## Rh (Fm-3m), solute Cu on the (111) surface, unreconstructed, with the B step (close-packed, with a triangular microfacet), on the vicinal (332) surface with terraces 12.3 Å wide, one Cu per 8.0 Å of step
RPBE on rescaled PBEsol geometries results
remark: the same calculation in r2SCAN+rVV10 missed its lab check
binding energy to the step (from its best terrace site to its best step site, positive if it gathers at steps): 0.20 eV
change in the step energy per length (on moving the Cu from the terrace to the step): -25 meV/Å
log10 of the ratio of its best step site's occupancy to its best terrace site's (dilute Boltzmann estimate at 25 °C): 3.4
log10 of the ratio of its best step site's occupancy to its best terrace site's (dilute Boltzmann estimate at 200 °C): 2.1
log10 of the ratio of its best step site's occupancy to its best terrace site's (dilute Boltzmann estimate at 400 °C): 1.5

## cobalt (Fm-3m, #225), silicon impurity atom on the (111) facet, unreconstructed, with the B step (close-packed, with a triangular microfacet), on the vicinal (332) surface with terraces 11.3 Å wide, one Si per 7.3 Å of step
RPBE on rescaled PBEsol geometries results
remark: the same calculation in r2SCAN+rVV10 missed its lab check
binding energy to the step (from its best terrace site to its best step site, positive if it gathers at steps): 0.11 eV
change in the step energy per length (on moving the Si from the terrace to the step): -15 meV/Å
log10 of the ratio of its best step site's occupancy to its best terrace site's (dilute Boltzmann estimate at 25 °C): 1.9
log10 of the ratio of its best step site's occupancy to its best terrace site's (dilute Boltzmann estimate at 200 °C): 1.2
log10 of the ratio of its best step site's occupancy to its best terrace site's (dilute Boltzmann estimate at 400 °C): 0.9